{"compound": "surface reaction Ti(NH)Cl2_ads → Ti(NH)Cl_ads + Cl_ads on TiN(100), N/Ti termination", "method": "RPBE//rev-vdW-DF2", "remark": "this method puts whole depositions too far uphill", "ΔrE for separately adsorbed species [eV]": 0.84}
{"compound": "surface reaction cyclo[C(CH(CH3)2)CH2CH2CH(CH3)CHCH](a) → cyclo[C(CH(CH3)2)CH2CH2C(CH3)CHCH](a) + H(a) on the Ru(0001) facet", "method": "r2SCAN+rVV10//rev-vdW-DF2", "remark": "not checked against measurements", "ΔrE for separately adsorbed species [eV]": -0.20}